First-principles data

r2SCAN+rVV10//rev-vdW-DF2 gives CH2(a) → CH(a) + H(a) on the Al-terminated (110) face of Al3Ti (remark: not checked against measurements) a reaction energy (each species adsorbed separately) of 0.24 eV.

r2SCAN+rVV10 predicts that the reaction SiH4(g) → SiH3* + H* (dissociative adsorption) at neighbouring atoms of two dimers in one row (bare Ge and bare Ge) on 2×1-reconstructed clean Si(001) (surface cell area 2.36 nm²) (remark: not checked against measurements; a state with two lone dangling bonds may have a lower, spin-polarized form) has a reaction energy (from the separated reactants to the product) of -1.52 eV.

optB88-vdW//r2SCAN+rVV10 predicts that the reaction aniline → C6H6N* + H* (by C-H scission) on Cu (111), bare (0.88 nm² surface unit cell) (remark: not checked against measurements) has a reaction energy (from the separated reactants to the adsorbed products) of -0.02 eV.

rev-vdW-DF2 gives HCOOH(a) → HCOO(a) + H(a) on the Mo(110) surface with a preadsorbed fluorine density of 10.7 atoms/nm² (1.12 nm² surface supercell) (remark: not checked against measurements; the layer rearranges into a higher form than its reference, and a lower one may exist; the layer has a lower arrangement that the search missed) a reaction energy (each species adsorbed separately) of -1.03 eV.

rev-vdW-DF2 predicts that CH3C(C)CC(CH3)CO* dissociation into CH3C(C)CCCH3* and CO* on Ru(10-11) (remark: not checked against measurements) has a reaction energy (each species adsorbed separately) of -0.38 eV.

r2SCAN+rVV10//rev-vdW-DF2 gives the dissociation of adsorbed CH3NCH into adsorbed CH2NCH and H on the Al/Ir-terminated IrAl(110) surface (remark: not checked against measurements) a reaction energy (each species adsorbed separately) of 0.38 eV.

r2SCAN+rVV10//rev-vdW-DF2 gives *CH3CH2OH + *Cl → *CH3CH2O + *HCl on Ni(111) (remark: not checked against measurements) a reaction energy (each species adsorbed separately) of 1.09 eV.

optB88-vdW//rev-vdW-DF2 gives the dissociation of adsorbed HCN into adsorbed CN and H on the Al/Ni-terminated NiAl(110) surface (remark: not checked against measurements) a reaction energy (each species adsorbed separately) of 0.00 eV.

optB88-vdW//rev-vdW-DF2 gives the surface reaction cyclo[C(CH3)(SiCl2)CHCHCHCH](ads) → cyclo[C(CH3)(SiCl)CHCHCHCH](ads) + Cl(ads) on PtSi(011) (Si termination, b < a < c setting) (remark: not checked against measurements; the surface itself rearranges) a reaction energy (each species adsorbed separately) of -0.05 eV.

r2SCAN+rVV10//rev-vdW-DF2 predicts that *CHCHCHC + *O → *CCHCHC + *OH on Rh(111) (remark: not checked against measurements; the slab's lower magnetic state isn't used) has a reaction energy (each species adsorbed separately) of -0.03 eV.

RPBE//r2SCAN+rVV10 predicts that the etch step (*Ge)2(*GeH)GeH + H(g) → (*Ge)2GeH2 + *GeH• (H• breaking the Ge-Ge dimer bond) on Ge(100)-(2×1):H with one H per dimer atom (1.28 nm² supercell) (remark: not checked against measurements) has a reaction energy (from the separated reactants to the product) of -1.18 eV.

optB88-vdW//r2SCAN+rVV10 predicts that the reaction Ru(acac)2(CO)2 → Ru(acac)2(CO)* + CO (Ru(acac)2(CO)2 = bis(acetylacetonato)dicarbonylruthenium) at a full inhibitor layer of bis(dimethylamino)dimethylsilane (bound by SiMe2(NMe2)2 + H* → SiC4H12N* + C2H7N; 2.1 per nm²), less one molecule per cell, on amorphous SiO2 with 4.1 OH per nm² (1.45 nm² cell) (remark: not checked against measurements; one patch of a glass that a learned potential made; the reference layer relaxed to a lower form; the slab has a lower form) has a reaction energy (from the separated reactants to the adsorbed products) of 0.21 eV and a reaction energy (from the separated reactants to the separated products) of 0.52 eV.